ordered GaP0.5As0.5 (P3m1); PET-OMat-S+D3(BJ) (machine-learned potential); lowest Γ-point phonon frequency excluding acoustic modes (imaginary reported as negative) 56.45 cm^-1
CdHg2S3 (Cm); PET-OMAD-S (machine-learned potential); lowest Γ-point phonon frequency excluding acoustic modes (imaginary reported as negative) 22.82 cm^-1
PbGe3 (P-6m2); PET-OMat-S (machine-learned potential); lowest Γ-point phonon frequency excluding acoustic modes (imaginary reported as negative) 29.41 cm^-1
MoSSe, 2D form, -2% biaxial strain in its plane; DFT (PBEsol); lowest Γ-point phonon frequency excluding acoustic modes (imaginary reported as negative) 136.6 cm^-1
MnSe (P6_3/mmc), at 8 GPa; PET-OMat-S (machine-learned potential) (remark: not the ground state); lowest Γ-point phonon frequency excluding acoustic modes (imaginary reported as negative) 162.6 cm^-1
PbSe, 2D form, +1% uniaxial strain in its plane, at right angles to a shortest lattice vector; PET-OMat-S (machine-learned potential); lowest Γ-point phonon frequency excluding acoustic modes (imaginary reported as negative) 19.22 cm^-1
AsSbSe3 (R3m); PET-OMAD-S+D3(BJ) (machine-learned potential); lowest Γ-point phonon frequency excluding acoustic modes (imaginary reported as negative) 61.36 cm^-1
GeSi2 (P-3m1), +2.4% biaxial strain in the (0001) plane; DFT (PBEsol); lowest Γ-point phonon frequency excluding acoustic modes (imaginary reported as negative) 70.45 cm^-1
FeSi2 (P4/mmm); rVV10; lowest Γ-point phonon frequency excluding acoustic modes (imaginary reported as negative) 224.3 cm^-1
ordered AlAs0.25P0.75 (P-43m); DFT (PBE); lowest Γ-point phonon frequency excluding acoustic modes (imaginary reported as negative) 122.4 cm^-1
SnGeSi4 (Imm2), -2.25% biaxial strain in the (001) plane, other dimensions held; DFT (PBEsol); lowest Γ-point phonon frequency excluding acoustic modes (imaginary reported as negative) 63.16 cm^-1
MnCo2Ni (P4mm); PET-OMat-S (machine-learned potential); lowest Γ-point phonon frequency excluding acoustic modes (imaginary reported as negative) 145.0 cm^-1
ordered Sr0.5Ca0.5WS3 (P4/mmm); PET-OMAD-S (machine-learned potential); lowest Γ-point phonon frequency excluding acoustic modes (imaginary reported as negative) -109.5 cm^-1
PbSnTe2 (Pmm2); CHGNet 0.3.0 (machine-learned potential); lowest Γ-point phonon frequency excluding acoustic modes (imaginary reported as negative) 20.68 cm^-1
SrZrPd4Si4 (P4mm); MACE-MPA-0 (machine-learned potential); lowest Γ-point phonon frequency excluding acoustic modes (imaginary reported as negative) 44.75 cm^-1
TaGe2 (I4/mmm); r2SCAN meta-GGA (remark: doubtful: differences from other cells or methods may come from unequal k-meshes, smearings or other settings); lowest Γ-point phonon frequency excluding acoustic modes (imaginary reported as negative) 163.7 cm^-1